Relaxed structures from a DFT study of these cases:
- cleavage on the (110) plane of PbSe (Fm-3m)
- the (110) surface of PbSe (Fm-3m)

They can include metastable forms, forms that only their symmetry keeps from distorting, and reference structures, such as a clean host or a free molecule. Many lattices were held, and may come from another functional. Learned potentials proposed many of the starting structures, and made any amorphous part.

A slab (8 Pb and 8 Se atoms), relaxed in r2SCAN with the first 4 atoms held:
16
Lattice="4.3693 0 0 0 6.1791 0 0 0 27.8" pbc="T T F"
Pb 0 0 12.804
Se 0 3.09 12.804
Se 2.185 0 14.989
Pb 2.185 3.09 14.989
Se 2.185 0 6.339
Pb 2.185 3.09 6.405
Pb 0 0 8.253
Se 0 3.09 8.286
Se 2.185 0 10.774
Pb 2.185 3.09 10.782
Pb 0 0 17.011
Se 0 3.09 17.019
Se 2.185 0 19.506
Pb 2.185 3.09 19.54
Pb 0 0 21.388
Se 0 3.09 21.454

A slab (8 Pb and 8 Se atoms), relaxed in r2SCAN with the first 4 atoms held:
16
Lattice="4.3693 0 0 0 6.1791 0 0 0 27.8" pbc="T T F"
Pb 0 0.001 12.804
Se 0 3.09 12.804
Se 2.185 0.001 14.989
Pb 2.185 3.09 14.989
Pb 2.185 3.362 6.401
Se 2.188 6.171 6.359
Pb 0.004 0.096 8.284
Se 0.004 3.147 8.298
Pb 2.179 3.191 10.761
Se 2.181 6.142 10.754
Se 4.364 3.134 17.039
Pb 0.003 6.068 17.031
Pb 2.172 2.985 19.506
Se 2.166 6.113 19.496
Se 4.362 3.091 21.428
Pb 4.355 5.903 21.393

A slab (16 Pb and 16 Se atoms), relaxed in r2SCAN with the first 8 atoms held:
32
Lattice="0 6.1791 0 -8.7385 0 0 0 0 27.8" pbc="T T F"
Pb -4.369 0.001 12.804
Pb 0 0.001 12.804
Se -4.369 3.09 12.804
Se 0 3.09 12.804
Se -6.554 0.001 14.989
Se -2.185 0.001 14.989
Pb -6.554 3.09 14.989
Pb -2.185 3.09 14.989
Se -6.554 0.015 6.363
Se -2.185 0.015 6.363
Pb -6.554 3.381 6.401
Pb -2.185 3.381 6.401
Pb -4.369 0.119 8.287
Pb 0 0.119 8.287
Se -4.369 3.167 8.297
Se 0 3.167 8.297
Pb -6.554 3.198 10.761
Pb -2.185 3.198 10.761
Se -6.554 6.15 10.755
Se -2.185 6.15 10.755
Se -4.369 3.12 17.038
Se 0 3.12 17.038
Pb -4.369 6.072 17.032
Pb 0 6.072 17.032
Pb -6.554 2.972 19.506
Pb -2.185 2.972 19.506
Se -6.554 6.103 19.496
Se -2.185 6.103 19.496
Se -4.369 3.076 21.43
Se 0 3.076 21.43
Pb -4.369 5.889 21.392
Pb 0 5.889 21.392

A slab (16 Pb and 16 Se atoms), relaxed in r2SCAN with the first 12 atoms held:
32
Lattice="4.3693 -6.1791 0 4.3693 6.1791 0 0 0 30" pbc="T T F"
Se 4.369 -3.09 12.804
Pb 0 0 12.804
Pb 4.369 0 12.804
Se 4.369 3.09 12.804
Pb 2.185 -3.09 14.989
Se 2.185 0 14.989
Se 6.554 0 14.989
Pb 2.185 3.09 14.989
Se 4.369 -3.09 17.173
Pb 0 0 17.173
Pb 4.369 0 17.173
Se 4.369 3.09 17.173
Se 2.185 0.226 6.349
Pb 2.185 2.957 6.557
Se 4.404 -3.091 8.446
Pb 0.161 -0.01 8.388
Pb 4.209 -0.01 8.388
Se 4.335 3.088 8.446
Se 2.185 -0.007 10.475
Pb 6.554 -3.021 10.554
Pb 6.554 2.977 10.635
Se 6.554 0.026 10.697
Se 2.185 0.026 19.28
Pb 2.185 2.977 19.342
Pb 2.185 -3.021 19.423
Se 6.554 -0.007 19.503
Se 4.335 -3.091 21.532
Se 4.404 3.088 21.532
Pb 4.53 -0.01 21.59
Pb 8.578 -0.01 21.59
Pb 6.554 2.957 23.42
Se 6.554 0.226 23.628

A slab (16 Pb and 16 Se atoms), relaxed in r2SCAN with the first 12 atoms held:
32
Lattice="0 6.1791 0 -8.7385 0 0 0 0 30" pbc="T T F"
Pb -4.369 0 12.804
Pb 0 0 12.804
Se -4.369 3.089 12.804
Se 0 3.089 12.804
Se -6.554 0 14.989
Se -2.184 0 14.989
Pb -6.554 3.089 14.989
Pb -2.184 3.089 14.989
Pb -4.369 0 17.173
Pb 0 0 17.173
Se -4.369 3.089 17.173
Se 0 3.089 17.173
Se -6.565 0.002 6.385
Pb -6.565 3.106 6.516
Pb -8.608 0.004 8.392
Se -8.677 3.1 8.411
Se -4.445 3.103 8.409
Pb -4.518 6.173 8.382
Se -6.557 0.007 10.481
Pb -6.563 3.094 10.537
Se -2.186 0.024 10.734
Pb -2.196 3.063 10.671
Se -6.551 6.172 19.242
Pb -6.551 3.081 19.301
Pb -2.182 3.08 19.443
Se -2.179 6.167 19.495
Se -4.292 3.075 21.572
Se -0.059 3.075 21.563
Pb -4.218 6.158 21.594
Pb -0.128 6.155 21.584
Pb -2.17 3.053 23.462
Se -2.171 6.169 23.59
